We ran PBEsol+DMFT on N1 Pt1 Ti2 V1 (space group P4/mmm, tetragonal) ((110) in-plane biaxial strain of -0.5%) and found that its computed E_gap is 0.00 eV.
When Br1 Cu3 I2 (space group Imm2, orthorhombic) is calculated with DFT-r2SCAN, the volume is 25.7 A^3/atom.
We ran DFT-r2SCAN on Mg2 Pb5 S5 Se2 (space group Cm, monoclinic) and found that its volume is 24.9 A^3/atom.
When CoIrNi4Zn2C2 (space group I4/mmm) is calculated with DFT-r2SCAN, the K0 is 229 GPa.